Q: What does DFT (r2SCAN) give for an O atom (bonded to 1 In and 2 Ga; 3.79 Å from the defect) at an O vacancy holding two H (charge +2; as one H on metal and a hydroxyl; the missing O was bonded to 1 In and 2 Ga; nearest metals Ga at 1.8 Å, Ga at 1.9 Å, In at 2.5 Å, Ga at 3.2 Å and Ga at 3.6 Å) in a-In-Ga-O (cation ratio In:Ga = 1:5) (remark: not checked against measurements; a learned potential made the glass; without the cell's charged background, about 0.2 eV higher per unit of positive charge; with the core hole its sign may differ)?
A: The initial-state O 1s binding-energy shift (relative to its element's mean in the defect-free film) is 0.05 eV and the initial-state O 1s binding-energy shift (relative to the same atom without the defect) is 0.26 eV.

Task: estimate the DFT (r2SCAN) result for an O atom (bonded to 2 Ga and 1 Zn; 3.10 Å from the defect) at an O vacancy with one H 3.0 Å away (charge -1; as H on metal; the missing O was bonded to 2 Ga and 1 Zn; the metals nearest to the vacant site are Zn at 1.8 Å, In at 2.0 Å, In at 2.5 Å, Ga at 3.3 Å and Ga at 3.5 Å) in amorphous InGaZnO_x (In/Ga/Zn molar ratio 2/3/1) (remark: not checked against measurements; a learned potential made the glass; metals trap two of the electrons, and in HSE06 such forms are almost never as stable as charge +1; includes a lasting rearrangement of the glass; without the cell's charged background, about 0.2 eV higher per unit of positive charge; with the core hole its sign may differ).
Answer: initial-state O 1s binding-energy shift (relative to its element's mean in the defect-free film) 0.05 eV and initial-state O 1s binding-energy shift (relative to the same atom without the defect) 0.22 eV